| formula | space group | system | method | remark | surface energy [J/m²] |
|---|---|---|---|---|---|
| Ag4Cd2Al3 | R3m, no. 160 | (0001) facet | DFT-PBEsol | - | 0.6 |
| RaAg2GeS4 | P3121, no. 152 | (0001) facet | r2SCAN+rVV10 | - | 0.6 |
| Ta3Ir4Al2Sb3 | Fmm2 | (100) surface | r2SCAN+rVV10 | - | 2.2 |
| Ge2V2O7 | C2/c, no. 15 | (111) facet | r2SCAN+U | - | 0.8 |
| Sr2InAlO5 | Ima2, no. 46 | (010) facet | DFT-r2SCAN | - | 1.4 |
| nickel triphosphide | Im-3, no. 204 | (100) facet, non-spin-polarized | DFT-r2SCAN | - | 0.9 |
| Ta2IrPtGaGe | R3m | (01-15) surface | DFT-r2SCAN | may be polar | 2.5 |
| KCuHfSe3 | Cmcm, no. 63 | (011) facet | DFT-r2SCAN | - | 0.4 |
| NiPtBe2 | Fm-3m | (110) surface, no spin | DFT-r2SCAN | - | 2.1 |
| Sr3Pt2 | R-3 | (10-11) surface | r2SCAN+rVV10 | - | 0.7 |
| K7AgV8Te8O48 | P-3 | (0001) surface | DFT-r2SCAN | - | 0.4 |
| Ca3Mg5F16 | P21/c, no. 14 | (30-1) facet | r2SCAN+rVV10 | perhaps lowered by a distortion | 0.8 |
| ordered Pd2In0.5Al0.5 | Pmn21, no. 31 | (120) facet | r2SCAN+rVV10 | - | 1.6 |
| SrAl2C2 | I4/mmm | (001) surface | DFT-r2SCAN | may be polar | 1.9 |
| ordered GeTe0.5S1.5 | I-4, no. 82 | (103) facet | DFT-r2SCAN | perhaps lowered by a distortion | 0.4 |
| AlNbN2 | P63/mmc, no. 194 | (10-11) facet | DFT-r2SCAN | - | 2.6 |
| Ba3TiO5 | P4/ncc, no. 130 | (201) facet | r2SCAN+U | perhaps lowered by a distortion | 0.7 |
| lanthanum indate | R-3, no. 148 | (0001) facet | DFT-r2SCAN | - | 0.8 |
| Ag3BiS3 | R3c | (11-20) surface | DFT-r2SCAN | - | 0.3 |
| NiPSe | P213, no. 198 | (210) facet, non-spin-polarized | DFT-r2SCAN | - | 0.6 |
| trititanic acid | Cm, no. 8 | (010) facet | DFT-r2SCAN | - | 0.7 |
| LaOs2B2 | Fddd, no. 70 | (131) facet | r2SCAN+rVV10 | - | 2.3 |
| Rb8PdI6 | Pm-3m, no. 221 | (111) facet | r2SCAN+rVV10 | - | 0.2 |
| Mg17V6O32 | R-3m | (10-11) surface | DFT-r2SCAN | may be polar | 1.4 |